Simulation summary

the gas-phase ion-pair formation e⁻ + GaF3(NCMe) → GaF2(NCMe)⁺ + F⁻ + e⁻ (NCMe: acetonitrile) was studied in ωB97M-V//ωB97X-D3(BJ) (remark: not checked against measurements), where its thermochemical threshold energy at 0 K equals 9.00 eV. Within PBEsol ΔSCF on r2SCAN+rVV10 geometries, a surface Zn atom (bonded to 3 O, and to F of the adsorbate; 1.6 Å below the adsorbate-free surface's top heavy atom) beside intact adsorbed BF3 on bare amorphous InGaZnO4 (coverage 0.86 per nm²) (remark: its lab check passed, but had no case like this; one small patch, and a learned potential made the glass; its calibration, in a metal, may not carry over) is found to have a core-level Zn 2p3/2 binding energy (from the vacuum level of the adsorbate-free surface, calibrated to one measured line) of 1027.50 eV. A Sc_C center in cubic diamond (C) (atoms exchanged with reservoirs of the pure elements) was studied in HSE06 (remark: a hybrid suits this metal reservoir poorly; not checked against measurements), where its formation energy with Fermi level in mid gap equals 11.53 eV, its most stable charge with Fermi level in mid gap equals -1 e, its formation energy with Fermi level at valence band top (charge +1) equals 11.45 eV, its formation energy with Fermi level at valence band top (charge 0) equals 12.16 eV and its formation energy with Fermi level at valence band top (charge -1) equals 14.18 eV. ML α-In2Se3 (at +1% biaxial strain, in a form with sixfold metals and the middle anion moved along a lattice vector, on the polar form's lattice) was studied in LDA (remark: not checked against measurements), where its energy relative to the polar form equals 7.87 meV per 5-atom cell.